DFT results

amorphous indium-zinc oxide (5:1 In:Zn), O atom (bonded to 4 In at 2.13 to 2.33 Å), defect-free, melt-quenched sample 6 / LAK on r2SCAN geometries (remark: such values missed their lab check; a learned potential made the glass) / NQCC C_Q for ¹⁷O: 1.81 MHz
a-In–Ga–Zn–O with cation ratio In:Ga:Zn = 1:2:1, O atom (bonded to 3 Ga; 3.61 Å from the defect) at an O vacancy holding one H (charge +1; as H on metal; the missing O was bonded to 1 In and 2 Zn; nearest metals Zn at 1.9 Å, In at 1.9 Å, Zn at 1.9 Å, Ga at 3.5 Å and Ga at 3.7 Å) / DFT-r2SCAN (remark: such values missed their lab check; a learned potential made the glass; includes a lasting rearrangement of the glass) / NQCC C_Q for ¹⁷O: 4.11 MHz / η (EFG): 0.46
a-In–Ga–Zn–O with cation ratio In:Ga:Zn = 1:1:2, O atom (bonded to 4 Zn; 2.58 Å from the defect) at an O vacancy holding one H (charge -1; as H on metal; the missing O was bonded to 1 In and 3 Zn; nearest metals Zn at 1.7 Å, In at 1.8 Å, Zn at 2.2 Å, Zn at 2.5 Å and Zn at 3.5 Å) / DFT-r2SCAN (remark: such values missed their lab check; a learned potential made the glass; it may ionize in a larger cell; metals trap two of the electrons, and in HSE06 such forms are almost never as stable as charge +1) / NQCC C_Q for ¹⁷O: 2.22 MHz / η (EFG): 0.40
a-In–Ga–Zn–O with cation ratio In:Ga:Zn = 1:1:4, O atom (bonded to 1 In and 3 Zn; 3.85 Å from the defect) at an O vacancy (charge 0; the missing O was bonded to 4 Zn; nearest metals Zn at 1.6 Å, Zn at 1.9 Å, Zn at 1.9 Å, Zn at 3.0 Å and In at 3.6 Å) / HSE06 on r2SCAN geometries (remark: such values missed their lab check; a learned potential made the glass) / NQCC C_Q for ¹⁷O: -2.60 MHz